Computed values

Calculations on Pd3Zn5 [Fmmm] with r2SCAN yield a colour CIELAB (L*) of 82, a colour CIELAB (a*) of 3, a colour CIELAB (b*) of 15 and a colour CIELAB (C*) of 15.
Calculations on RuRh3Ga4 [P4/mmm] with r2SCAN yield a unscreened plasma energy of free electrons of 4.90 eV, a lowest plasmon of 19.51 eV, a sunlight absorbed by an opaque piece of 48 %, a daylight through a 10 nm film of 26 %, a width of hyperbolic range of 0.00 eV and a mean interband ε2 from 800 to 2500 nm of 19.
Calculations on C7H17NO7S [P-1] with r2SCAN+rVV10 shifted to the HSE06 gap yield an onset of direct absorption at 1 per μm of 7.79 eV, a computed onset above band gap of 0.57 eV, an onset of direct absorption at 10 per μm of 8.77 eV, a direct absorption at 589 nm of 0.00 per μm and an efficiency of an ideal solar cell 0.5 μm thick by direct absorption of 0.0 %.
With r2SCAN+U, we obtain for RbWF6 [P-1] a mean Bader basin volume (Rb) of 25.5 Å³, a mean Bader basin volume (W) of 9.4 Å³ and a mean Bader basin volume (F) of 15.6 Å³.